[r2SCAN+U shifted to the HSE06 gap] monoclinic Sr₂Ni₃F₁₀ [C2/m]: direct absorption onset at α = 1 μm⁻¹ = 6.30 eV, computed offset of the absorption onset above the band gap = 0.03 eV, direct absorption onset at α = 10 μm⁻¹ = 6.62 eV, α at 589 nm (direct transitions only) = 0.00 per μm, ideal solar cell efficiency for a 0.5 μm thick absorber with direct absorption only = 0.0 %